Computed values

formula & symmetry & system & functional & remark & result \\
\hline
MgSnSb2 & I-42d & gap: HSE06, wavelength: 589, thickness: 500 & r2SCAN+rVV10 & - & theoretical Kane energy E$_P$ of the lowest direct interband transition 3.86 eV \\
tetragonal TaTiCrO$_6$ & P4$_2$nm & gap: HSE06, wavelength: 290, period: 80, width: 24, height: 119 & r2SCAN+U with the gap of HSE06, with independent particles & - & film n at 290 nm 2.85; k$_{film}$(290 nm) 0.38 \\
monoclinic double perovskite TaDySr$_2$O$_6$ & - & - & DFT-HSE06 & 4f levels left out & theoretical E$_g$^dir 5.56 eV \\
rhombohedral In$_2$CaN$_2$ & R$\bar{3}$m & - & derived from AMSET without the carriers' screening of phonons (r2SCAN's bands fitted to HSE06's, with spin-orbit coupling), and from the phonons' Boltzmann equation (r2SCAN) & - & p-type zT_max at 300 K using the computed κ$_{lat}$ 0.0265 \\
monoclinic calcium gallate & - & - & DFT-r2SCAN & - & κ$_{lat}$ along the a axis at 300 K from the phonon Boltzmann equation in r2SCAN 2.13 W m-1 K-1; lattice thermal conductivity along the b axis at 300 K (BTE, r2SCAN) 2.22 W m-1 K-1; c-axis lattice thermal conductivity at 300 K from the Boltzmann transport equation with r2SCAN 2.42 W m-1 K-1; Λ at κ$_{cum}$/κ$_L$ = 0.5 (r2SCAN phonon BTE, 300 K) 29.4 nm; mean κ$_{lat}$ at 300 K with no phonon–isotope scattering (r2SCAN phonon BTE) 2.26 W m-1 K-1; four-phonon scattering fraction for heat-carrying modes at 300 K from the Boltzmann transport equation with r2SCAN 13.6 % \\
monoclinic V$_3$AgO$_8$ & P2$_1$/m & - & G0W0 with spin-orbit coupling & - & theoretical energy gap 1.8 eV \\
monoclinic SnZrTe$_4$ & P2/m & - & DFT-r2SCAN & - & density 5.84 g/cm³; energy above the convex hull of competing phases 81 meV atom⁻¹; atomisation energy per atom 3.57 eV/atom; density of states at the Fermi energy 0.33 per eV per atom \\
monoclinic ScBiSr$_2$O$_6$ & P2$_1$/c & - & DFT-r2SCAN & - & net spin moment 0.0 μ_B/atom \\
L12 AuCu$_3$ & - & - & DFT-r2SCAN & - & net spin moment 0.0 μ_B/atom \\
monoclinic Rh$_3$Si$_5$ & P2$_1$/c & - & DFT-r2SCAN & - & Λ at κ$_{cum}$/κ$_L$ = 0.5 (r2SCAN phonon BTE, 300 K) 100.5 nm; four-phonon scattering fraction for heat-carrying modes at 300 K from the Boltzmann transport equation with r2SCAN 2.1 % \\
tetragonal Y$_2$SiTe & I4$_1$/amd & - & DFT-HSE06 & - & net spin moment 0.0 μ_B/atom \\
Cu2MgSiSe3S & Pmn21 & no spin & r2SCAN+rVV10 & - & density 4.47 g/cm³; atomisation energy per atom 3.94 eV/atom \\
tetragonal Fe$_2$ThGe$_2$ & I4/mmm & - & r2SCAN+DMFT at 600 K with a fixed double counting & - & daylight transmittance of a 10 nm film of the metal from dynamical mean-field theory 26 %; theoretical paramagnetic-state gap in the dynamical mean-field theory calculation of optical properties 0.0 eV; optical spectral weight ratio SW_DMFT/SW_band (0.5 eV cutoff) 80 %; α(5000 nm) from DMFT 24.6 per μm; DMFT reflectance at 5000 nm 81 %; share of incident solar energy absorbed by a flat surface in DMFT 50.2 % \\
hexagonal Ni$_6$LiSi$_4$ & P$\bar{6}$m2 & - & phonons alone in r2SCAN, at 300 K & - & electron λ$_{mfp}$ (300 K, r2SCAN) 8.8 nm \\
HgZnS2 & R3m & - & AMSET without the carriers' screening of phonons (r2SCAN's bands fitted to HSE06's, with spin-orbit coupling) & - & μ$_e$ (AMSET, 900 K) 57 cm2/V·s; (S²σ)_max (n-type, T = 900 K, AMSET) 3.8 μW/(cm K²); AMSET-predicted Seebeck coefficient α at 900 K for 10¹⁹ cm⁻³ electron doping -204 μV/K; maximum n-type thermoelectric figure of merit at 900 K for an assumed κ$_L$ 0.27; electron drift mobility along the second-best axis at T = 900 K from AMSET 56 cm2/V·s; polar optical phonon scattering rate of electrons in the pure crystal at 900 K 174.7 per ps \\
Sr2Ni & Pnma & - & r2SCAN+rVV10 & the magnetic order is undecided & net spin moment 0.0 μ_B/atom \\